Simulation summary

We ran PBE on GeSi5C5Sn (No. 156) and found that its lattice constant a is 3.251 Å and its c is 16.77 Å.

When an Al-on-Si substitution (site 2 of 2) in α-Si3N4 (No. 159) (1 out of 12) is calculated with PET-OMat-S (machine-learned potential), the substitutional energy is 0.8 eV.

We ran PBE0@PBE on a (110)-oriented film of SiO2 (ca. 12 Å thick, outermost oxygen exchanged for sulfur) and found that its theoretical VBM–CBM gap is 5.2 eV.

We ran HSE06@PBE on the (110) surface of MgCdO2 (P4/mmm) (9.2 Å film) and found that its theoretical VBM–CBM gap is 1.8 eV.